Simulation summary

Compound; Space group; System; Theory; Result; experimental value
In2Ga2AlAs5; #160; -; GGA-PBEsol; volume 24.9 Å³ per atom; -
InGaO3; #148; (0001) surface plane, 19.1 Å slab; GGA-PBEsol; theoretical energy gap 1.50 eV; bulk InGaO3 (β-Ga2O3 type, C2/m): band gap 3.3 eV (approximate)
Li2CrO4; #63; neutral Li_i, supercell size: 28 atoms; GGA-PBEsol; "total spin magnetic moment of the cell 0.999 μB; largest on-site spin moment 0.300 μB"; -
TiSi; -; (100) thin film, approximately 10 Å thick, with C on the outermost Si sites; GGA-PBE; electronic density of states near the Fermi level (within about 0.2 eV) 0.449 states/eV per atom; -